Compound & Space group & System & Method & Remark & Result \\
\hline
an adatom of Bi on free-standing monolayer 2H-WSe2 & - & - & HSE06 & such values missed their lab check & trap level E$_t$ − E$_v$ (0/+1) 0.17 eV; trap depth E$_c$ − E$_t$ (0/+1) 1.90 eV; vacuum-aligned ε(+1/0) -5.30 eV \\
lone Pb adatom on a suspended h-BN sheet, one layer thick, with one SW defect & - & as adsorbed, incident from above, supercell with 72 atoms in the sheet & HSE06+rVV10 on r2SCAN+rVV10 geometries & the atom heals the defect & E$_{HOMO}$ − E$_{vac}$ (atom side) -5.32 eV; lowest unoccupied level relative to vacuum on the atom side -2.37 eV \\
a 4-atom Au cluster on Ru(0001), with a quarter layer of O in hcp hollows (2×2) & - & unreacted with the surface & RPBE & the same calculation in r2SCAN+rVV10 missed its lab check; a larger cell may hold a lower, longer shape & energy of the heaped or upright form less the flat-lying form 0.07 eV \\
polar Pca2₁ phase of Hf$_{0.5}$Zr$_{0.5}$O$_2$ with 12.5 cat.% Sn & - & stress-free, Hf$_{14}$Zr$_{14}$Sn$_4$O$_{64}$ SQS supercell, one configuration & r2SCAN & - & mean static relative permittivity at constant strain 23.8; ε$_{11}$^S (static, a = long axis) 19.3; static relative permittivity ε$_r$ along the b axis at constant strain 25.2; static dielectric constant along the polar c axis at fixed strain 27.0 \\
H_i at the SiO$_2$/GaN interface for both polarities of GaN & - & a-SiO$_2$ on N-face GaN(000$\bar{1}$), interface 2, 3.6 Å into the a-SiO$_2$, 1 O neighbours for q = +1, 1 Ga for q = -1 & HSE06 & one site in one model & total spin magnetization in charge state -1 0.00 μB; H–Ga bond length, the shortest bond of the H atom, in charge state -1 1.538 Å; IAO-based partial atomic charge on H at total charge -1 -0.17 e \\
amorphous indium gallium zinc oxide with an atomic ratio of In:Ga:Zn = 1:4:1 & - & Ga atom (bonded to 5 O; 3.49 Å from the defect) at an O vacancy holding one H (charge -1; as H on metal; the missing O was bonded to 1 In and 2 Ga; nearest metals Ga at 1.4 Å, In at 1.9 Å, Ga at 2.1 Å, In at 3.4 Å and Ga at 3.5 Å) & r2SCAN & not checked against measurements; a learned potential made the glass; metals trap two of the electrons, and in HSE06 such forms are almost never as stable as charge +1; without the cell's charged background, about 0.2 eV higher per unit of positive charge; with the core hole its sign may differ & Ga 1s XPS binding energy shift (initial-state approximation) referenced to the mean of all Ga sites in the defect-free film -0.74 eV; defect-induced initial-state shift in the Ga 1s binding energy of the same atom -0.26 eV \\
O at an interstitial site in a-Ga$_2$O$_3$ & - & where at net charge 0 the defect is a peroxide dumbbell, its two O ends bound to Ga at 1.92/2.08 Å and 1.89/2.10 Å respectively & HISS & a learned potential made the glass; not checked against measurements, and a related check on crystals missed; a single hole may be bound too weakly; one site in one model; includes a lasting rearrangement of the glass & U_eff -0.56 eV \\
Sn-substituted In$_2$O$_3$ (Ia-3, 6.25% of the In sublattice, dopant concentration 1.9×10²¹ cm⁻³) & - & dopants: neutral and periodic, site neighbors: 6 O, lattice: undoped r2SCAN, site symmetry: -3, SOC: off & r2SCAN & not checked against measurements; another form is close in energy, and other methods may prefer it & ratio of free-electron concentration to dopant concentration 1 \\
amorphous HfO$_2$ layer between (111)-oriented TiN electrodes with an additional 5.2 oxygen atoms per square nanometre & - & N atom (bonded to 6 Ti at 2.03 to 2.14 Å; 1.1 Å into the electrode from the electrode's outer plane) in a stack & PBEsol ΔSCF on r2SCAN geometries & atoms' shifts narrowly missed their lab check; one small model of the interface; the stack has a lower, rebuilt form & N 1s core-electron binding energy (CEBE) from the Fermi level, with one-line calibration to experiment 397.90 eV; XPS binding-energy shift of N 1s referenced to the average line in the electrode's interior 0.58 eV; ΔE$_B$(N 1s, initial state) relative to the electrode interior mean 0.43 eV; total minus initial-state N 1s core-level shift, both referenced to the mean line inside the electrode 0.15 eV \\
an O vacancy in amorphous Ga-Zn oxide (Ga:Zn = 2:1) & - & 168-atom sample no. 3 & r2SCAN + transition-state theory & a learned potential made the glass; not checked against measurements & log10 D$_{eff}$ [cm²/s] (T = 100 °C, E$_F$ = CBM, trapping at q = 0) -24.4; log10 D$_{eff}$ [cm²/s] (T = 200 °C, E$_F$ = CBM, trapping at q = 0) -19.4; log10 D$_{eff}$ [cm²/s] (T = 300 °C, E$_F$ = CBM, trapping at q = 0) -16.1; log10 D$_{eff}$ [cm²/s] (T = 400 °C, E$_F$ = CBM, trapping at q = 0) -13.8 \\
hydroxylated hexagonal La2O3(0001), with 10.0 OH per nm² & - & surface O atom (bonded to H and 2 La, and to Mo of the adsorbate; donating an H bond to O; 0.3 Å below the adsorbate-free surface's top heavy atom) beside the adsorbed product of the step O-H* + MoO2Cl2 → O-MoO2Cl* + HCl, coverage 0.83 per nm² & PBEsol ΔSCF on r2SCAN+rVV10 geometries & its lab check passed, but had no case like this; one of several forms of this termination; the surface is metastable, as it has a lower form; the product may have lower forms; a little less sure, as it converged slowly & O 1s BE (vs. E$_{vac}$ of the adsorbate-free surface, one-point calibration to experiment) 535.25 eV \\
gas-phase reaction Ca(OtBu)2 → Ca(OH)(OtBu) + Me2C=CH2 & - & - & r2SCAN-D4//PBE0-D3(BJ) & not checked against measurements & ΔrH(298 K) 66.1 kJ mol⁻¹ \\
gaseous WCpH⁺ & - & quartet, cation of: (cyclopentadienyl)hydridotungsten & ωB97X-D3(BJ) & - & zero-point energy correction 2.472 eV \\
molybdenum & Im$\bar{3}$m & under [100] uniaxial tensile stress & PBEsol & not checked against measurements & engineering strain at the peak of the tensile stress–strain curve 12.5 % \\
rearranged form of amorphous SiO2 with OH & - & recoil ejection of O from the surface, 12.58 eV primary knock-on atom O, 1.59 Å deeper than the outermost atom, 2 O–Si bonds to the slab, directed along the normal toward vacuum, 1.45 nm² cell, 0 K, one simulation & r2SCAN molecular dynamics & a learned potential made the glass & restoring force F acting on the recoiling O atom at 56.79 fs 0.29 eV/Å; restoring force F acting on the recoiling O atom at 68.79 fs 0.06 eV/Å; restoring force F acting on the recoiling O atom at 82.29 fs 0.03 eV/Å; restoring force F acting on the recoiling O atom at 94.29 fs 0.04 eV/Å \\
gas-phase dissociation GeCl3(dmae)⁺ (rearranged) → GeCl3⁺ + dmae & - & dmae: 2-dimethylaminoethoxo & ωB97M-V//ωB97X-D3(BJ) & not checked against measurements & dissociation energy D_0 4.45 eV \\
amorphous indium gallium zinc oxide with an atomic ratio of In:Ga:Zn = 2:1:2 & - & Ga atom (neighbours O at 1.86, 1.87 and 1.87 Å; nearest metal In at 3.04 Å; 1.59 Å from the defect) with the most spin in its sphere at an O vacancy (charge +1; the missing O was bonded to 2 Ga and 1 Zn; nearest metals Ga at 1.6 Å, Zn at 2.2 Å, Ga at 2.7 Å, Zn at 2.9 Å and Ga at 3.4 Å) & LAK on r2SCAN geometries & a learned potential made the glass; this form is never the stable one in HSE06 & integrated s spin density within the atom's PAW sphere 0.125 electrons; on-site p spin magnetisation within the PAW radius 0.117 electrons; n$_d$↑ − n$_d$↓ in the atom's PAW sphere 0.002 electrons \\
gas-phase abstraction Cu(iPr-amd) + H → Cu(CH3CH(CH2)NC(CH3)NCH(CH3)CH3) + H2 & - & iPr-amd: N,N'-diisopropylacetamidinate & ωB97X-D3(BJ) & - & Hirshfeld stockholder charge on the first product's copper atom 0.43 e; interatomic distance for the second product's new H-H bond 0.76 Å; Mayer bond order (MBO) of the H–H bond formed in the second product 1.00 \\
Cu3Au-type ScIr$_3$ & - & - & RPBE + Boltzmann transport & the same calculation in r2SCAN missed its lab check; the mean free path is too short for Boltzmann transport to be reliable & intrinsic (phonon-limited) resistivity ρ at 295 K 23.0 μΩ-cm; intrinsic (phonon-limited) resistivity ρ at 373 K 28.8 μΩ-cm; intrinsic (phonon-limited) resistivity ρ at 673 K 48.9 μΩ-cm \\
ordered Si$_{0.5}$Ge$_{0.5}$ & F$\bar{4}$3m & Ge knock-on, single 17.2 eV recoil event, 4 Si nearest neighbours, 144-atom supercell at 0 K, initial velocity ~3° from [100] and 52° from the vector to one of those neighbours, aimed to miss the Si atom 4.2 Å ahead by 1.8 Å & PBEsol on r2SCAN geometries & not checked against measurements & highest potential energy of any trajectory frame, referenced to the ideal crystal 12.69 eV \\
amorphous In-Ga-Zn oxide (In:Ga:Zn = 1:3:6) & - & Ga atom (with a share of the trapped electrons; neighbours O at 1.97, 1.97 and 1.98 Å; H at 1.88 Å; nearest metal Zn at 2.37 Å; 1.82 Å from the defect) at an O vacancy holding one H (charge -1; as H on metal; the missing O was bonded to 2 Ga and 1 Zn; nearest metals Ga at 1.8 Å, Zn at 2.0 Å, Ga at 2.4 Å, Zn at 2.5 Å and Zn at 3.1 Å) & r2SCAN & a learned potential made the glass; it may ionize in a larger cell; metals trap two of the electrons, and in HSE06 such forms are almost never as stable as charge +1 & number of s electrons gained within the atom's sphere on introducing the defect 0.10 \\
an O vacancy near the interface of amorphous HfO2 on monolayer WS2 & - & 5.2 Å into the amorphous HfO2 from interface 1, at a site bonded to 4 Hf & HSE06+D3(BJ) & one site in one model & total spin magnetization in charge state +2 0.00 μB; shortest Hf···Hf separation across the vacancy, charge state +2 3.55 Å \\
the intermediate in the aqueous cleavage of the B-O bond of B(OH)2-OB(OH)2 (a cluster model of B2O3) by OH⁻ & - & 3 further explicit waters, etchant at 1 mol/L, associative path; at this point: adduct & ωB97M-V/SMD//B3LYP-D4 & - & Wiberg bond index (WBI) for the B-O bond to the departing group 0.68; IAO charge on the central B atom 0.89 e; partial charge on the leaving oxygen from intrinsic atomic orbital analysis -0.77 e \\
In$_2$O$_3$ in the amorphous phase & - & In atom (bonded to 6 O; 3.39 Å from the defect) at an O vacancy holding one H (charge -1; as H on metal; the missing O was bonded to 3 In; nearest metals In at 1.4 Å, In at 1.9 Å, In at 2.3 Å, In at 3.1 Å and In at 3.8 Å) & r2SCAN & such values missed their lab check, which had only other elements; a learned potential made the glass; metals trap two of the electrons, and in HSE06 such forms are almost never as stable as charge +1 & ¹¹⁵In C_Q 275 MHz; EFG tensor asymmetry 0.48 \\